Simulation summary

[r²SCAN+rVV10] unpassivated silicon (100) in the p(2×2) tilted-dimer structure, surface Si atom (bonded to 3 Si, and to Cl and Mo of the adsorbate; 0.4 Å below the adsorbate-free surface's top heavy atom) beside reacted MoCl5 (split into Cl3Mo (on Si) and 2 × Cl (on Si)), surface coverage 0.85 nm⁻² (remark: other products may be lower): shortest bond length Si-Si = 2.31 Å, longest bond length Si-Si = 2.51 Å, bond length Si-Cl (to the adsorbate) = 2.25 Å, bond length Si-Mo (to the adsorbate) = 2.51 Å